Simulation summary

DFT-HSE06 run on 4H-silicon carbide, B_C-Mg_Si pair, on the quasi-cubic site of C and the quasi-cubic site of Si, net spin 1 μB at charge -2 and 0 μB at charge -3 (remark: the pair isn't bound at some charges; such barriers missed their lab check, and real ones can be far lower) finished: electron capture barrier E_b (classical, CCD, initial charge state q = -2) = 0.05 eV, Marcus barrier for conduction-band electron capture by the -2 charge state = 0.05 eV
DD-r2SCAN run on α-aluminium oxide (#167), Si_Al-Hᵢ pair, M_tot = 1 μ_B at q = -1, M_tot = 0 μ_B at q = -2, metastable state at q = -1 (remark: it has rearranged away from the named sites; such barriers missed their lab check, and real ones can be far lower) finished: electron capture barrier E_b (classical, CCD, initial charge state q = -1) = 0.00 eV, Marcus barrier for conduction-band electron capture by the -1 charge state = 0.00 eV
DFT-HSE06 run on rutile stannic oxide (#136), Rh_Sn defect, total magnetization (μB): 1 for q = 0, 0 for q = -1 (remark: such barriers missed their lab check, and real ones can be far lower) finished: electron capture barrier E_b (classical, CCD, initial charge state q = 0) = 0.00 eV, Marcus barrier for conduction-band electron capture by the 0 charge state = 0.00 eV, classical hole capture barrier at charge -1 from the configuration coordinate diagram = 0.88 eV, Marcus-theory energy barrier to hole capture, initial charge -1 = 0.81 eV
HISS run on β-gallia (#12), Mg_Ga-V_Ga pair, occupying the Ga(4 O, mean 1.84 Å) and Ga(6 O, mean 2.00 Å) sites, net magnetization 1 μB in charge state +1 and 2 μB in charge state 0, metastable configuration in charge states +1 and 0 (remark: the same atoms are lower as another defect; may be a broken-symmetry spin state; one charge is never the lowest (negative U); the pair isn't bound at some charges; the host also self-traps holes; from an extrapolated curve; such barriers missed their lab check, and real ones can be far lower) finished: classical hole capture barrier at charge 0 from the configuration coordinate diagram = 0.03 eV
DFT-HSE06 run on anatase TiO2 (I41/amd), Mn on Ti's site, net spin 3 μB at charge 0 and 4 μB at charge -1 (remark: such barriers missed their lab check, and real ones can be far lower) finished: electron capture barrier E_b (classical, CCD, initial charge state q = 0) = 0.02 eV, Marcus barrier for conduction-band electron capture by the 0 charge state = 0.02 eV